Sn4Cu in Ccce, #68, (110)-oriented surface, 11.3 Å thick; PBEsol; work function Φ: 4.08 eV
GaMg2Be9 in P-62m, #189; PET-OMAD-S (machine-learned potential); atomic volume: 10.9 A^3/atom
InBi in F-43m, (110) surface, 9.7 Å film; PBE; average nearest-neighbor distance: 2.951 angstrom; extent of the slab's atomic coordinates along the surface normal: 7.934 angstrom; shortest nearest-neighbor distance: 2.942 angstrom
AlY2ScO6 in P-6m2, #187, (11-20)-oriented surface, 5.3 Å thick; PBE; calculated minimum direct energy gap: 2.939 eV
NbPS in Immm; PBE; N(E) within ~0.4 eV of EF: 0.511 states/eV per atom
Sr2Pd3Pt in R-3m; r²SCAN; density ρ: 9.450 g/cm³; average nearest-neighbor distance: 2.929 angstrom; lattice parameter a: 5.562 angstrom; lattice constant c: 13.57 angstrom; average bond length from Pt to its 6 closest atoms: 2.773 angstrom; average bond length from Pd to its 6 closest atoms: 2.779 angstrom
Ge7C in P-3m1, #164, substitutional B on the C site, 16.7% B substitution; PBE; N(E) within ~0.4 eV of EF: 0.106 states/eV per atom
MgO in F-43m; PET-OMat-S (machine-learned potential); G_VRH: 52.72 GPa; Young's modulus E in the Hill approximation: 136.9 GPa; C11: 150.5 GPa; C12: 94.86 GPa; C44: 80.76 GPa; vs experimental value: MgO (Fm-3m): Young's modulus = 300 GPa (298 K); MgO (rock salt, Fm-3m): shear modulus = 130 GPa (293 K)
MoNbSe4 in P-6m2, #187, substitutional Sb on the Se site (next to 3 Nb), 1 in every 16 substituted; LDA; N(E) within ~0.4 eV of EF: 0.384 states/eV per atom
NbWS2Se2 in P-6m2, P substituting for S, 1 in 8; optB88-vdW; N(E) within ~0.4 eV of EF: 0.470 states/eV per atom
NiPdGeSi in Pmc2_1, #26; PET-OMat-S (machine-learned potential); lowest Γ-point phonon frequency excluding acoustic modes (imaginary reported as negative): 111.2 cm-1
BiBr3 in C2/m, sheet, 2 layers; r²SCAN+D3(BJ); calculated bandgap: 3.25 eV
Zr4H7O in P-43m, #215, substitutional Sc on the Zr site, 1 in every 8 substituted; PBE; lattice parameter a: 4.862 angstrom; average nearest-neighbor distance at the 8-coordinate dopant site: 2.103 angstrom; atomic volume change ΔΩ/Ω0: -0.498 %
ordered PtSe1.5S0.5, ultrathin sheet; PBEsol (remark: doubtful: the cell and its end members may not have kept one structure); E_mix (reference: PtS2 and PtSe2 sheets of the same type): 6.463 meV/atom
epsilon-FeSi-type NiSi, (001)-oriented surface, 6.8 Å thick; PBEsol (remark: doubtful: it includes the strain energy of another functional's geometry); surface formation energy: 1.18 J/m²
covellite CuS in P63/mmc, neutral S vacancy (4-fold site), 36-atom cell; PBE; N(E) within ~0.4 eV of EF: 0.398 states/eV per atom
RhCu in P-6m2, (11-20) surface, 6.7 Å film; SevenNet-0 (machine-learned potential); surface formation energy: 1.83 J/m²
HfGeSi2O8 in Pmm2, #25, neutral interstitial H, 24-site supercell, all Δμ = 0 relative to the elemental phases; revPBE (remark: doubtful: it includes the strain energy of another functional's geometry); formation energy: 2.25 eV
GeSiN2O in P21, (100) surface, 19.2 Å film; HSEsol; calculated bandgap: 4.53 eV
Ga3PAs2 in Imm2, (100) surface, 7.9 Å film; HSE06@PBE; calculated minimum direct energy gap: 1.924 eV
WPtPd in Imm2; EAM (force field); lowest Γ-point phonon frequency excluding acoustic modes (imaginary reported as negative): 67.26 cm-1
WNbO4 in Cmmm, (010) surface, 3.5 Å film; PBE; calculated bandgap: 0.00 eV
Ta in Im-3m, #229, substitutional Zr dopant, 6.25% Zr substitution; PBEsol; lattice parameter a: 3.297 angstrom; average nearest-neighbor distance at the 8-coordinate dopant site: 2.894 angstrom; atomic volume change ΔΩ/Ω0: 1.346 %
delafossite AgInO2 in R-3m, Sn substituting for In, 1 in 7; PBEsol; energy of substitution: -0.09 eV
Co2Si-type Ni2Ge, substitutional Si on the Ge site, 12.5% Si substitution; PBE; lattice parameter a: 5.135 angstrom; cell length b: 3.830 angstrom; lattice constant c: 7.249 angstrom; average nearest-neighbor distance at the 10-coordinate dopant site: 2.448 angstrom; atomic volume change ΔΩ/Ω0: -1.034 %
CoFe in Amm2, (010) surface, 8.0 Å film; PBE; work function Φ: 4.84 eV
ordered Sn0.25Ge0.5Si0.25O2 in Pmmn, #59; HSE06; calculated bandgap: 3.76 eV
MgCdZn2Te4 in Cm; PBE; hole effective mass (harmonic mean over directions): 0.214 m_0; G_VRH: 16.78 GPa; Young's modulus E in the Hill approximation: 43.98 GPa
As4P3I3 in Cm, #8; PBE+D3(BJ); atomic volume: 26.3 A^3/atom
Pt4P7Sb in R3; PBEsol; lattice parameter a: 8.286 angstrom; lattice constant c: 9.850 angstrom
ordered Sn0.5Ge0.5O2 in I4_1/a, #88, (001)-oriented surface, 10.9 Å thick; PBEsol+D3; electron affinity (EA): 6.81 eV
w-BN in P63mc, (10-10) surface, 11.0 Å film; PW91; electron affinity (EA): 2.64 eV; vs experimental value: BN (cubic, F-43m): electron affinity = -0.3 eV